DFT results

Q: What does r²SCAN+rVV10 give for a wurtzite Al₀.₆₇Sc₀.₃₃N(0001) film sandwiched between two Mo(110) electrodes under short-circuit boundary conditions (8 cation planes thick, ordered alloy with zigzag chains of the rarer cation, bcc Mo strained to fit the film, abrupt single-domain model, polarized from bottom to top, with one N moved from the film's outermost layer into the electrode at the top interface, one per 83 Å², neutral cell) (remark: not checked against measurements)?
A: The energy with that N displaced into the electrode, relative to leaving it in place is 2.12 eV, the excess Bader electron count due to the defect, summed over the bottom electrode's own atoms is 0.04, the electrons transferred from defect to top-electrode atoms (Bader) is -1.22, the QTAIM charge of the moved N is -1.35 e and the moved N depth into the electrode from its first metal plane is 0.91 Å.